Computed values

Task: estimate the MACE-MPA-0 (machine-learned potential) result for neutral O_i in sinoite (Si2N2O) (30-site supercell, all Δμ = 0 relative to the elemental phases).
Answer: defect formation energy 1.44 eV

Q: What does r2SCAN give for a neutral N-on-C antisite in Hf4C3N in Pm-3m (32-atom cell, from the pure elements)?
A: The defect formation energy is -1.89 eV.

Q: What does PBEsol give for neutral Ru_P (next to 6 Ru and 3 Zr) in ZrRuP in P31m (27-site supercell, all Δμ = 0 relative to the elemental phases)?
A: The defect formation energy is 2.41 eV.

Task: estimate the rev-vdW-DF2 result for a neutral Sb vacancy in Ge2SbGaTe5 in P3m1 (36-atom cell, from the pure elements).
Answer: defect formation energy 1.04 eV